PBE0-D3(BJ) predicts that the gas-phase reaction SeH(iPr) → SeH + iPr has a Se-C distance to the leaving ligand in the reactant of 1.971 Å, a total Wiberg-Mayer bond order to the leaving ligand of 0.97, a relaxed force constant of the bond that breaks of 226 N/m, a Bader charge on the leaving ligand in the reactant of -0.01 e and an electronic dissociation energy to unrelaxed fragments of 301 kJ/mol.
PBE0-D3(BJ) predicts that the gas-phase reaction Se(iBu)Cl → SeCl + iBu has a Se-C distance to the leaving ligand in the reactant of 1.943 Å, a total Wiberg-Mayer bond order to the leaving ligand of 0.99, a relaxed force constant of the bond that breaks of 239 N/m, a Bader charge on the leaving ligand in the reactant of -0.01 e and an electronic dissociation energy to unrelaxed fragments of 308 kJ/mol.
PBE0-D3(BJ) gives the gas-phase reaction Se(vinyl)Cl → SeCl + vinyl a Se-C distance to the leaving ligand in the reactant of 1.883 Å, a total Wiberg-Mayer bond order to the leaving ligand of 1.05, a relaxed force constant of the bond that breaks of 280 N/m, a Bader charge on the leaving ligand in the reactant of -0.14 e and an electronic dissociation energy to unrelaxed fragments of 331 kJ/mol.